DFT results

Q: What does r²SCAN+rVV10 give for Ca4Te3 (R-3m)?
A: The energy of formation is -1.58 eV per atom.

Q: What does r²SCAN+U give for V5W3O20 (P1)?
A: The energy of formation is -2.29 eV per atom.

Q: What does r2SCAN meta-GGA give for Ti5Te4 (I4/m)?
A: The energy of formation is -0.79 eV per atom.

Q: What does r2SCAN meta-GGA give for Sr2Mn3As2O2 (I4/mmm)?
A: The energy of formation is -1.67 eV per atom.

Q: What does r2SCAN meta-GGA give for a random mixed crystal of Zr0.925Si0.075O2 (P2_1/c)?
A: The energy of formation is -3.63 eV per atom.

Task: estimate the r2SCAN meta-GGA result for a random mixed crystal of SrRuAsO6 (P-31m).
Answer: energy of formation -1.79 eV per atom

Q: What does r2SCAN meta-GGA give for a random alloy of Pb0.5Rh0.5O2 (P42/mnm)?
A: The energy of formation is -0.89 eV per atom.

Task: estimate the r²SCAN+U result for a random mixed crystal of LaV0.375Y0.625O3 (Pnma).
Answer: energy of formation -3.59 eV per atom

Task: estimate the r²SCAN+rVV10 result for Tb2SiCl2 (P-3m1).
Answer: energy of formation -1.87 eV per atom

Task: estimate the r2SCAN meta-GGA result for HfGa2-type TiAl2.
Answer: energy of formation -0.47 eV per atom

Task: estimate the r2SCAN meta-GGA result for V9O17 (P-1).
Answer: energy of formation -2.65 eV per atom

Task: estimate the r2SCAN meta-GGA result for Sr7Hf(BO3)6 (R-3).
Answer: energy of formation -3.13 eV per atom

Task: estimate the r2SCAN meta-GGA result for a random mixed crystal of In0.75Bi0.25N (P6_3mc) (remark: The cell didn't keep the structure that is given, since its atoms moved up to 1.4 Å from their sites, so its values are those of a distorted form).
Answer: energy of formation 0.18 eV per atom

Q: What does r2SCAN meta-GGA give for La2SiO4Se (Pbcm)?
A: The energy of formation is -3.34 eV per atom.

Task: estimate the r²SCAN+U result for NiPtF6 (R-3).
Answer: energy of formation -1.86 eV per atom

Q: What does r2SCAN meta-GGA give for a random mixed crystal of PdSeS (S fraction 0.25) (P4_2/m)?
A: The energy of formation is -0.40 eV per atom.